According to rev-vdW-DF2, HCl* → Cl* + H* on Cl-precovered Mo(321) (7.2 Cl atoms/nm²) (cell cross-section 1.11 nm^2) (remark: the saddle has no imaginary mode on a rigid slab; the saddle is mainly another motion than the bond's breaking) has a breaking Cl-H bond distance at the TS of 1.34 Å, a q_ads(TS), net Bader charge of -0.11 e and a change in forward activation energy on including zero-point energy of -0.03 eV.